DFT results

Y on Ti's site next to interstitial H in anatase TiO2 [I41/amd] (charge 0, atom: O with 2 Ti at 1.91 to 1.92 Å and 1 Y at 2.24 Å, 2.2 Å from the defect) was studied in r2SCAN ΔSCF (remark: such values missed their lab check), where its change in oxygen 1s binding energy from its perfect-crystal value equals -0.28 eV, its initial-state component of the oxygen 1s XPS chemical shift, referenced to the defect-free host equals -0.32 eV and its final-state contribution to the O 1s core-level shift relative to the perfect crystal equals 0.04 eV.